DFT results

CaPbIn2O6 in #146 by DFT (r2SCAN) → computed min. direct gap 1.62 eV, computed energy gap including spin-orbit interaction 1.53 eV
ZrGe2O6 in #162 by hybrid DFT (HSE06) → computed min. direct gap 5.50 eV, computed energy gap including spin-orbit interaction 5.30 eV